We ran RPBE//rev-vdW-DF2 on the reaction SiH2(CH3)2* → SiH2CH3* + CH3* on Cu(111) (remark: not checked against measurements) and found that its reaction energy (each species adsorbed separately) is 0.65 eV.
When the reaction O-[C5H13O2Si]* + MoO2Cl2 → O-MoO2Cl* + [C5H13O2Si]Cl at a full inhibitor layer of trimethoxy(propyl)silane (bound by Si(nPr)(OMe)3 + H* → SiC5H13O2* + CH4O; 1.6 per nm²), less one molecule per cell, on amorphous Ta2O5 with 4.7×10¹⁴ OH/cm² (1.27 nm² periodic slab model) is calculated with ωB97M-V//r2SCAN+rVV10 (remark: not checked against measurements; one patch of a glass that a learned potential made; the slab has a lower form), the reaction energy (from the separated reactants to the adsorbed products) is -0.32 eV.
When the reaction O-[C3H7Cl2Si]* + Hf(NMe2)4 → O-Hf(NMe2)3* + [C3H7Cl2Si]NMe2* (Hf(NMe2)4 = tetrakis(dimethylamido)hafnium) at a full inhibitor layer of trichloro(propyl)silane (bound by Si(nPr)Cl3 + H* → SiC3H7Cl2* + HCl; 2.5 per nm²) on amorphous HfO2 with 6.7 OH per nm² (1.19 nm² cell) is calculated with HSE06-D3(BJ)//r2SCAN+rVV10 (remark: not checked against measurements; one patch of a glass that a learned potential made; other bonds change too), the reaction energy (from the separated reactants to the adsorbed products) is -0.08 eV.
We ran r2SCAN+rVV10//rev-vdW-DF2 on the reaction Ti(C2H5)Cl3* → Ti(C2H4)Cl3* + H* on Al-terminated γ-TiAl(110) (remark: this method puts whole depositions too far uphill; the slab's lower magnetic state isn't used) and found that its reaction energy (each species adsorbed separately) is 0.09 eV.